PBEsol on HSE06 geometries gives interstitial H (charge -1; 0.2 Å into the amorphous SiO2 from the interface at the C face (000-1) of 4H-SiC; nearest its centre are H at 0.0 Å, C at 1.1 Å and O at 2.2 Å) in a stack of nitrided SiO2 on the polar faces of 4H-SiC (remark: atoms' shifts narrowly missed their lab check; one small model of the interface; atoms move off their sites) a defect-induced initial-state N 1s core-level shift for one atom 2.9 Å from the defect center of -0.45 eV, a defect-induced initial-state N 1s core-level shift for one atom 3.0 Å from the defect center of -0.42 eV, a defect-induced initial-state O 1s core-level shift for one atom 3.1 Å from the defect center of -0.16 eV, a defect-induced initial-state O 1s core-level shift for one atom 3.2 Å from the defect center of -0.44 eV, a defect-induced initial-state N 1s core-level shift for one atom 3.3 Å from the defect center of -0.34 eV and a defect-induced initial-state C 1s core-level shift for one atom 3.4 Å from the defect center of -0.42 eV.
PBEsol on HSE06 geometries predicts that an N vacancy (charge +1; 5.8 Å into the Al0.25Ga0.75N from the interface at the N face (000-1) of Al0.25Ga0.75N; nearest its centre are Ga at 1.9 Å, Ga at 1.9 Å and Al at 2.0 Å) in a stack of Si3N4 on the polar faces of Al0.25Ga0.75N (remark: atoms' shifts narrowly missed their lab check; one small model of the interface) has an initial-state N 1s core-electron binding energy shift (ΔCEBE) induced by the defect on one atom lying 3.2 Å from its centre, the 2nd of 3 classes at that radius from highest to lowest value of 0.31 eV, a defect-induced ΔEB(N 1s) (initial state, one atom 3.2 Å from the defect center, highest of 3 distinct values there) of 0.37 eV, a defect-induced initial-state N 1s core-level shift for one atom 3.3 Å from the defect center of 0.26 eV and a defect-induced initial-state Ga 2p core-level shift for one atom 3.3 Å from the defect center of 0.23 eV.